First-principles data

Task: estimate the CAM-B3LYP result for FeRu3Al12 (Amm2) (-0.75% biaxial strain in the (001) plane).
Answer: computed band gap Eg 2.85 eV

Q: What does DFT (LDA) give for orthorhombic Y4PdAl3 (Pmm2, orthorhombic)?
A: The mean density of states in a window of roughly ±0.2 eV centred on EF is 0.902 states/eV per atom.

Q: What does PET-OMat-S (machine-learned potential) give for cubic Ga4Sb3N (Pm-3m, cubic)?
A: The E_f is 0.51 eV atom⁻¹.

Q: What does MS-B86bl give for cubic Zr3GaC (Pm-3m, cubic)?
A: The mean atomic volume is 18.3 Å³/atom.

Q: What does DFT-PBEsol give for tetragonal ordered Ba3Mg0.5Hg0.5 (I4/mmm, tetragonal)?
A: The bulk modulus B is 13 GPa.

Q: What does DFT-HSE06 give for a nanosheet of CrSbS4 (remark: not the ground state; doubtful: this k-mesh is coarse for a metal)?
A: The E_vac − EF is 6.86 eV.

Q: What does HSE06+D3(BJ) give for 2H-vanadium(IV) sulfide (remark: doubtful: it includes the strain energy of another functional's geometry)?
A: The total energy relative to the octahedrally coordinated 1T polytype is -104.2 meV per atom.

Q: What does DFT-PBEsol give for Hf3Co3Cu4 (P3m1)?
A: The density ρ is 11.33 g/cm3, the mean nearest-neighbour distance is 2.577 Å, the lattice parameter along the a axis is 2.755 Å, the cell length c is 21.56 Å and the average distance from the Hf site to its 12 nearest neighbors is 2.789 Å.

Task: estimate the DFT-r2SCAN result for La4Pd5In (P4/mmm).
Answer: density ρ 8.582 g/cm3, mean nearest-neighbour distance 3.070 Å, lattice parameter along the a axis 3.595 Å, cell length c 18.01 Å and average distance from the La site to its 8 nearest neighbors 3.170 Å

Q: What does optB88-vdW give for PF5 (P4/n)?
A: The mean atomic volume is 11.8 Å³/atom.

Q: What does MS0 give for tetragonal ZrCo2Al (P4/mmm, tetragonal) (P4/mmm chemical order, 67% hetero-pairs)?
A: The computed band gap Eg is 0.00 eV.

Task: estimate the r2SCAN+D3(BJ) result for monoclinic C8H8I4 (P2_1/c, monoclinic) (+2% strain applied along the [010] axis).
Answer: mean atomic volume 15.5 Å³/atom